Calculated properties

When BaAuZnIn(11-20) surface [R3m, no. 160] (9.1 Å thick layer) is calculated with DFT-PBEsol, the surface energy σ is 0.67 J/m2.

When SrMgZn2(11-20) surface [R-3m, no. 166] (9.2 Å thick layer) is calculated with DFT (LDA) (remark: doubtful: it includes the strain energy of another functional's geometry), the surface energy σ is 0.79 J/m2.

We ran DFT-PBEsol on ordered In0.75Al0.25P(11-20) surface [R-3m, no. 166] (3.8 Å thick layer) and found that its surface energy σ is 0.62 J/m2.

We ran vdW-DF-cx on manganese diantimonide(111) surface [Pa-3, no. 205] (3.7 Å thick layer) (remark: doubtful: it includes the strain energy of another functional's geometry) and found that its surface energy σ is 0.71 J/m2.

We ran SevenNet-l3i5 (machine-learned potential) on Ba2Zn2O2SeTe(11-20) surface [P3m1, no. 156] (10.5 Å thick layer) and found that its surface energy σ is 0.36 J/m2.

We ran hybrid DFT (HSE06) on the (010) surface of LaPdAuSn2 [P21/m] (6.9 Å film) (remark: doubtful: it includes the strain energy of another functional's geometry) and found that its surface energy σ is 1.01 J/m2.

We ran DFT-PBEsol on ZrGaSe(100) surface [P4/nmm, no. 129] (9.1 Å thick layer) and found that its surface energy σ is 1.53 J/m2.

We ran DFT (r2SCAN) on LiLaGe2(001) surface [Pnma, no. 62] (16.2 Å thick layer) and found that its surface energy σ is 1.04 J/m2.

When the (111) surface of Sr [Im-3m] (13.5 Å film) is calculated with WC, the surface energy σ is 0.72 J/m2.

We ran hybrid DFT (HSE06) on the (111) surface of Ni6Zn2N [Fm-3m] (12.5 Å film) (remark: doubtful: it includes the strain energy of another functional's geometry) and found that its surface energy σ is 1.83 J/m2.

We ran DFT-PBEsol on Ba2Pb(001) surface [Pnma, no. 62] (10.6 Å thick layer) and found that its surface energy σ is 0.59 J/m2.

We ran optB86b-vdW on the (010) surface of MoBiO4 [Pnc2] (5.4 Å film) (remark: doubtful: it includes the strain energy of another functional's geometry) and found that its surface energy σ is 0.59 J/m2.

When the (110) surface of SrY3In2 [Pmc21] (4.7 Å film) is calculated with hybrid DFT (HSE06) (remark: doubtful: it includes the strain energy of another functional's geometry), the surface energy σ is 1.08 J/m2.

We ran MS0 on Mo2IrCo(110) surface [P4/mmm, no. 123] (5.7 Å thick layer) (remark: doubtful: it includes the strain energy of another functional's geometry) and found that its surface energy σ is 3.42 J/m2.

When AgCu6(010) surface [Immm, no. 71] (3.5 Å thick layer) is calculated with hybrid DFT (HSE06) (remark: doubtful: it includes the strain energy of another functional's geometry), the surface energy σ is 1.30 J/m2.

We ran PET-OMAD-S (machine-learned potential) on Ni4Au2Si7(001) surface [C2/m, no. 12] (22.4 Å thick layer) and found that its surface energy σ is 1.86 J/m2.